Computed values

When Sr₂IrH₅ [I4mm, #107] is calculated with PBEsol, the cell volume per atom is 13.5 A^3/atom.
When Ti2FeCo2 [Immm] (-1% uniaxial strain along [001]) is calculated with SevenNet-l3i5 (machine-learned potential), the cell volume per atom is 13.5 A^3/atom.
When Ca₆AlSnO₂ [Fm3̄m, #225] is calculated with PET-MAD-S 1.6 (machine-learned potential), the cell volume per atom is 22.5 A^3/atom.
When CaPbTe₂ [P4/mmm, #123] is calculated with vdW-DF-cx, the cell volume per atom is 33.2 A^3/atom.